At the r2SCAN+rVV10 level, CuSe4S2Br2 (space group P-1, #2) shows a calculated bandgap of 0.5 eV. According to HSE06, Tl2ZnBr8 (space group C2/m, #12) has a calculated bandgap of 2.3 eV. According to HSE06, Ag2TeO4 (space group C2/m) has a calculated bandgap of 0.7 eV. According to HSE06, ScIrPtSn (space group F-43m, #216) has a calculated bandgap of 0.0 eV. According to GW (G0W0@r2SCAN), LaNb3O9 (space group C2/m) has a calculated bandgap of 3.4 eV. Experiment gives LaNb3O9 (perovskite) a band gap of 3.22 eV. At the HSE06 level, K2Be5As4 (space group Cmcm, #63) shows a calculated bandgap of 1.8 eV. According to r2SCAN, TlSr(CO3)2 (space group C2/c) has a calculated bandgap of 0.0 eV. At the r2SCAN level, YRh3H6 (space group R32, #155) shows a calculated bandgap of 0.0 eV.